Computed values

orthorhombic titanium disilicide (space group Cmcm), freestanding 2.93-nm-thick (010)-oriented thin film, 21-atomic-layer slab, Si-terminated on both sides, unrelaxed spacing of 1.99 Å to the subsurface Ti layer
functional: r²SCAN
remark: not checked against measurements
E − E<sub>bulk</sub> per atom (0 K, μ of excess atoms set to that of diamond-cubic Si): 0.116 eV/atom
surface energy per nominal area at 0 K (excess atoms referenced to diamond-cubic Si): 1.92 J/m^2